r2SCAN predicts that an O atom (bonded to 1 In, 1 Ga and 2 Zn at 1.89 to 2.21 Å) in low-density amorphous InGaZnO₄ (5.24 g/cm³) (defect-free, melt-quenched sample 7) (remark: such values missed their lab check; a learned potential made the glass) has a ¹⁷O quadrupole coupling constant (C_Q) of 1.67 MHz and an EFG asymmetry parameter η of 0.73.